First-principles data

oxygen vacancy (V_O) in a-InGaZnO4, EF at the CBM, referenced to ½O2 by DD-PBE0 (remark: a learned potential made the glass; not checked against measurements) -> standard deviation over samples of the formation energy at the most stable site (charge +2) 0.19 eV, standard deviation over samples of the formation energy at the most stable site (charge 0) 0.24 eV
Si(001)-2×1 surface without adsorbates, band of the Si-H stretch of SiH bonded to C and two Si (one mode per cell) at the reacting site after the step SiH4(g) → SiH3* + H* (at the two atoms of one dimer (bare Si and bare C)), 2.4 nm² per periodic cell by DFT-PBEsol (remark: not checked against measurements; the product may have lower forms) -> infrared intensity (per cell, field normal to the surface) 10 km/mol